First-principles data

| Compound | Symmetry | System | Theory | Atomic volume [Å3/atom] |
|---|---|---|---|---|
| CoNi3Ge2Si2 | P4mm | +0.8% uniaxial strain along [001] | SevenNet-0 (machine-learned potential) | 12.4 |
| Ga6P4SbAs | Pm | -2.4% biaxial strain in the (001) plane | GFN1-xTB (tight binding) | 22.9 |
| Ge2SiC | Pmm2 | at 2.5 GPa | GFN1-xTB (tight binding) | 17.5 |
| Hg4S3Te | I-42m | +1.2% biaxial strain in the (001) plane | PBE | 29.9 |
| AgPd | P3m1 | +2.4% biaxial strain in the (11-20) plane | AM05 | 16.0 |
| Zn2TeS | P4/mmm | - | LDA | 19.1 |
| SrYCo4C4 | F222 | -3% biaxial strain in the (001) plane | PET-OMat-S (machine-learned potential) | 11.3 |
| InGa3O6 | R3 | - | GFN1-xTB (tight binding) | 11.1 |